Simulation summary

ωB97M-V/SMD//B3LYP-D4 predicts that aq. H2O2 oxidation of Al(OH)2(H2O)-SbH2 (Al-Sb bond, AlSb cluster model) (multistep oxidation in 1 M etchant with 3 extra explicit solvent waters) (remark: this method missed its lab check; includes the metal's uptake of water; the metal may hold too few waters) has a Gibbs energy of the product complex relative to the separated reactants (25 °C) of -434.2 kJ/mol.
rev-vdW-DF2 gives HF adsorbed on Rh(111) precovered with 13.9 F per nm² (1.01 nm² cell) (remark: an adsorbed state may be short-lived) a net Bader charge on the adsorbate of 0.02 e, a work function change on adsorption of -0.28 eV and a highest harmonic wavenumber of the adsorbate of 3130 cm-1.
r2SCAN ΔSCF on r2SCAN+rVV10 geometries predicts that a surface Ru atom (bonded to H and 9 Ru; level with the adsorbate-free surface's top heavy atom) beside reacted SiMe3(OEt) (split into C4H11OSi (on Ru) and CH3 (on Ru)) on pristine ruthenium (0001) substrate (coverage = 0.99/nm2) (remark: its lab check passed, but had no case like this; other products may be lower) has a core-level Ru 3d5/2 binding energy (from the Fermi level, calibrated to one measured line) of 279.69 eV, a core-level Ru 3d5/2 binding-energy shift (relative to the substrate's own line) of -0.30 eV, an initial-state part of the Ru 3d5/2 shift (relative to the substrate's own line) of -0.25 eV and a final-state (screening) part of the Ru 3d5/2 shift (relative to the substrate's own line) of -0.05 eV.
ωB97M-V/C-PCM//B3LYP-D4 gives the aqueous cleavage of the Ge-O bond of Ge(OH)3-OSiH3 (a cluster model of SiGe's oxide) by two HF (microsolvated by 3 additional H2O, c(preassociated etchant) = 1 mol/L, associative path) (remark: this method missed its lab check) a Gibbs energy of the reactant complex relative to the separated reactants (25 °C) of 38.5 kJ/mol, a Gibbs energy of the first transition state relative to the separated reactants (Ge-F forms and H transfer, 25 °C) of 44.6 kJ/mol, a Gibbs energy of the first intermediate relative to the separated reactants (adduct, 25 °C) of 24.3 kJ/mol, a Gibbs energy of the second transition state relative to the separated reactants (2 H transfers, 25 °C) of 29.5 kJ/mol, a Gibbs energy of the second intermediate relative to the separated reactants (adduct, 25 °C) of 1.6 kJ/mol and a Gibbs energy of the third transition state relative to the separated reactants (Ge-F forms and H transfer, 25 °C) of 46.1 kJ/mol.
r2SCAN+rVV10 gives BiMe3 adsorbed on hydroxylated α-Al2O3(0001), with 15.3 bridging OH per nm² (0.73 intact molecules per nm²) a deformation energy of the surface of 0.01 eV, a deformation energy of the adsorbate of 0.03 eV, an interaction energy of the deformed adsorbate and surface of -0.55 eV and a nonlocal dispersion term of the adsorption energy of -0.32 eV.
RPBE gives Pt_5 cluster on bare TaN(100) with a distorted cubic structure of the substrate (non-reacted adsorption configuration) (remark: the same calculation in r2SCAN+rVV10 missed its lab check; a soft, vacancy-free slab, unlike the real crystal) an energy of the heaped or upright form less the flat-lying form of 1.63 eV.
r2SCAN+rVV10 predicts that the reaction AlEt3 → AlEt2* + Et* (AlEt3 = triethylaluminium) at a full inhibitor layer of aniline (bound by aniline → C6H6N* + ½ H2; 2.6 per nm²), less one molecule per cell, on clean (110) surface of molybdenum (surface cell area 1.54 nm²) (remark: an unconfirmed saddle) has a reacting Al-C distance at the transition state of 2.69 Å, a reacting Al-Mo distance at the transition state of 3.10 Å and a reacting C-Mo distance at the transition state of 2.27 Å.
ωB97M-V//ωB97X-D3(BJ) gives the gas-phase dissociation SiF3(StBu)⁺ → SiF2(StBu) + F⁺ (remark: not checked against measurements) a dissociation energy at 0 K of 14.93 eV.
rev-vdW-DF2 predicts that an adatom of boron on the (111)-oriented aluminum surface (boron coverage of 2.0 nm⁻², most stable position) (remark: a whole plane shifted sideways, so it may depend on the slab's size) has a largest displacement of a host atom of 0.92 Å and a strain energy of the host lattice of 0.90 eV.
transition-state theory on r2SCAN+rVV10 predicts that the reaction MoCl5 → MoCl4* + Cl* at a full inhibitor layer of acetylacetone (enol) (bound by Hacac + OH* → C5H7O2* + H2O; 3.1 per nm²), less one molecule per cell, on OH-terminated amorphous Ta2O5 (4.7 OH nm⁻²) (1.27 nm² surface unit cell, gas-phase pressure of 10 Pa) (remark: not checked against measurements; a product has no bond to the surface, and might desorb; from a constrained structure, not a true saddle; one patch of a glass that a learned potential made; other bonds change too; the product can fall back, so it assumes a further step that takes 1 s; the reference layer relaxed to a lower form; the slab has a lower form; with estimated vibrations) has a log10 of the net rate per site in s⁻¹, ignoring competing reactions (250 °C) of 4.1, a log10 of the net rate per site in s⁻¹, ignoring competing reactions (400 °C) of 1.5 and a log10 of the net rate per site in s⁻¹, ignoring competing reactions (550 °C) of -1.2.
rev-vdW-DF2//r2SCAN+rVV10 predicts that the reaction Ru(dmbd)(CO)3 → Ru(dmbd)(CO)2* + CO* (Ru(dmbd)(CO)3 = tricarbonyl(2,3-dimethylbutadiene)ruthenium) at a full inhibitor layer of acetylacetone (enol) (bound by Hacac → C5H7O2* + ½ H2; 2.7 per nm²), less one molecule per cell, on clean (111) surface of copper (surface cell area 1.48 nm²) (remark: not checked against measurements; from a constrained structure, not a true saddle; the inhibitors move aside, over an unknown barrier) has a transition-state energy (relative to the separated reactants) of -0.30 eV and an activation barrier (from the adsorbed state) of 0.51 eV.
rev-vdW-DF2 gives the W(CO)* ⟶ W* + CO* dissociation on the Si-terminated (112) facet of WSi2 (tetragonal phase) (remark: this method puts whole depositions too far uphill) a reaction energy (each species adsorbed separately) of 1.33 eV.
r²SCAN gives an O atom (bonded to 3 In and 1 Zn; 3.81 Å from the defect) at an O vacancy holding one H (charge +1; as H on metal; the missing O was bonded to 1 In, 1 Ga and 1 Zn; nearest metals Ga at 1.6 Å, In at 2.1 Å, Zn at 2.4 Å, Zn at 3.2 Å and Zn at 3.3 Å) in amorphous indium gallium zinc oxide with an atomic ratio of In:Ga:Zn = 1:1:2 (remark: such values missed their lab check; a learned potential made the glass) a quadrupole coupling C_Q of ¹⁷O of 2.88 MHz and a field-gradient asymmetry η of 0.32.
r2SCAN+rVV10 predicts that a stack of α-In2Se3-type In2S3 (fourfold side up), α-In2Se3-type In2S3 (fourfold side down) and α-In2Se3-type In2S3 (fourfold side down) (bottom to top) in AcBbA BcCaB CaAbC stacking (stacking order: bottom → top, anions: uppercase) (remark: not checked against measurements; rough, as the gap is nearly or fully closed) has an interlayer binding energy (per interface) of 15.63 meV/Å², an electrostatic potential step (vacuum above minus below) of -1317.4 mV and an out-of-plane 2D polarization (positive upward) of -11.665 pC/m.
transition-state theory on ωB97M-V//r2SCAN+rVV10 gives the reaction Cl* + Ge2H6 → H* + GeH2(GeH3)Cl on Cl-terminated Si0.5Ge0.5(100)-(2×1) (one Cl per dimer atom) (1.22 nm² surface unit cell, gas-phase pressure of 10 Pa) (remark: r2SCAN+rVV10 missed its lab check on sticking probabilities; a lower path may exist; a lower, reacted state exists; one random arrangement of the alloy) a Arrhenius activation energy of the reaction from the adsorbed state (250 °C) of 1.46 eV, a log10 of the rate constant of the reaction from the adsorbed state in s⁻¹ (250 °C) of -2.5, a log10 of the reverse rate constant in s⁻¹ (250 °C) of 0.1 and a log10 of the reaction probability per collision (250 °C) of -16.1.
LC-ωPBE-D3(BJ)/SMD//B3LYP-D4 with no outer waters gives the aqueous equilibrium [Hf(OH)4(H2O)2] + C3H7NO2 ⇌ [Hf(C3H6NO2)(OH)3(H2O)] + 2 H2O (ligand, in any protonation state: L-alaninate) (remark: not checked against measurements, and ωB97M-V/SMD's mean absolute error on binding constants is 8.1 log units) a log10 of the equilibrium constant at 25 °C of 7.8.